Simulation summary

Within r2SCAN, the face-centred cubic Cu(111) / O / face-centred cubic Cu(111) stack with O at 15.1 × 10¹⁴ cm⁻² (stacking from bottom to top, close-packed rows parallel, leads aligned) (remark: an idealized interface) is found to have an electrons lost per unit area by the O (Bader analysis, negative if gained) of -16.5 e/nm².